Calculated properties

a Si dangling bond (backed by two C and one N) near the interface of nitrided SiO2 on 4H-SiC(11-20) (0.7 Å into the 4H-SiC from interface 2) was studied in DFT-HSE06 (remark: one site in one model; this method failed its lab check), where its optical charge-transition level from charge +1 to 0, relative to the 4H-SiC VBM equals 2.38 eV, its Franck-Condon relaxation energy in charge state 0 after the vertical transition from +1 equals 0.98 eV, its optical charge-transition level from charge 0 to +1, relative to the 4H-SiC VBM equals 0.42 eV, its Franck-Condon relaxation energy in charge state +1 after the vertical transition from 0 equals 0.99 eV and its ΔQ between the relaxed geometries of charge states +1 and 0 equals 1.9 amu^½ Å.